DFT results

formula	symmetry	system	theory	remark	distance from the Zn atom to its nearest neighbour, O (charge -4) [Å]	displacement of the Zn atom from the lattice site (charge -4) [Å]
WO3	P21/c	Zn on W's site	DFT-r2SCAN	this charge state isn't settled	1.98	0.06